crystal, theory, remark, refractive index at 633 nm
amorphous ITZO (In:Sn:Zn = 54:30:16), r2SCAN with HSE06's shift, a learned potential made the glass, 2.110
amorphous In-Sn-Zn-Hf-O (cation ratio In:Sn:Zn:Hf = 57:21:13:9), r2SCAN with HSE06's shift, a learned potential made the glass, 2.089
"amorphous Si₀.₅₈₇C₀.₄₁₃:H (25 at.% H, mass density 2.087 g cm⁻³)", r2SCAN with HSE06's shift, a learned potential made the glass; this method failed a lab check: refractive index, 2.592
amorphous SiC₀.₂₀₅ (mass density 2.324 g cm⁻³), r2SCAN with HSE06's shift, a learned potential made the glass; this method failed a lab check: refractive index, 3.949
amorphous Zn-Hf-Te-O (cation ratio Zn:Hf:Te = 28:14:58), r2SCAN with HSE06's shift, a learned potential made the glass, 2.128
amorphous Si-La-Al-O (cation ratio Si:La:Al = 50:34:16), r2SCAN with HSE06's shift, a learned potential made the glass, 1.719
amorphous In-Al-Sn-Zn-O (cation ratio In:Al:Sn:Zn = 33:29:22:16), r2SCAN with HSE06's shift, a learned potential made the glass, 1.961
amorphous Si85La15 oxynitride with 60% N, r2SCAN with HSE06's shift, a learned potential made the glass, 1.917